| compound | space group | case | theory | remark | result |
|---|---|---|---|---|---|
| TiHg | P4/mmm, #123 | - | MVS | doubtful | magnetic moment 0.60 Bohr magnetons per atom |
| ordered GeSe$_{0.5}$Te$_{0.5}$ | Pmc2$_{1}$, #26 | - | rev-vdW-DF2 | - | electron effective mass 0.21 m0 |
| TaPt$_{8}$ | I4/mmm, #139 | - | EAM (force field) | - | min. optical phonon freq. at Γ (imag. as negative) 76.49 cm^-1 |
| Sc$_{2}$Co$_{3}$Al | R$\bar{3}$m, #166 | silicon dopant on an aluminum site, 1/4 substitution | HSE06 | doubtful: it includes the strain energy of another functional's geometry | ΔE$_{sub}$ -1.21 eV |